Computed values

Nb2Si (space group I4/mcm); PBEsol; atomic volume 16 Å³/atom
1T-HfSe2, neutral V_Hf; r²SCAN+rVV10; vacancy-induced change in total magnetic moment 0.00 μB
quadruple perovskite V4Pd3CaO12, (110) surface; r2SCAN; specific surface energy 0.9 J m⁻²
Ga31YO48 (space group P1, triclinic), (101) surface; r2SCAN; specific surface energy 1.3 J m⁻²
BiGdTe3 (space group R3m, rhombohedral); HSE06+D3 (remark: the magnetic order is undecided); maximum local magnetic moment 7.05 μB; J_s 0.00 T
Co5Sc6 (space group Immm, orthorhombic); r2SCAN; elongation of the crystal's equilibrium form 1.08; particle flatness (Wulff model) 1.04; mean specific surface energy of the Wulff polyhedron 1.661 J m⁻²; formation energy of a 5-nanometer particle 0.008 eV/atom
Nb2Te3 (space group C2/m, monoclinic); r²SCAN+rVV10; elongation of the crystal's equilibrium form 1.02; particle flatness (Wulff model) 2.75; Wulff area fraction of the main facet family 55 %; mean specific surface energy of the Wulff polyhedron 0.46 J m⁻²; formation energy of a 5-nanometer particle -0.426 eV/atom; sphericity of the equilibrium crystal shape 0.76
Fe3AlSi2 (space group P-3m1), slab: large; RPBE; E_ads(O) from RPBE -0.521 eV
LiVO(AsO4) (space group Pnma); r²SCAN+U; theoretical minimum direct band gap 1.91 eV
BaSiN2 (space group Cmce, orthorhombic), B_Si; the study of a defect (r²SCAN, against HSE06's band edges); ΔH_f of the defect at E_F = E_VBM + E_g/2 in its most favorable growth limit 1.56 eV
ScPd (space group Pm-3m); r2SCAN; shear modulus μ 40 GPa; Young's modulus 109 GPa
RhNi3Ca2 (space group R-3m, rhombohedral); r²SCAN+rVV10; net magnetization 0.1 μB/atom
In3CuSb2Te2 (space group P-4m2, tetragonal); r²SCANh; atomic volume 33 Å³/atom
K2HoWO4(PO4) (space group Ibca); r2SCAN; shear modulus μ 26 GPa; Young's modulus 69 GPa
Ga4NiTm (space group Cmcm, orthorhombic); r2SCAN; incompressibility 102 GPa
Ga5Bi3O12 (space group Ia-3d, cubic); r2SCAN; separation between the self-trapped electron level and the bottom of the conduction band 1.62 eV; electron self-trapping energy 0.34 eV; self-trapping energy E_ST of an electron polaron on a metal or metalloid atom 0.34 eV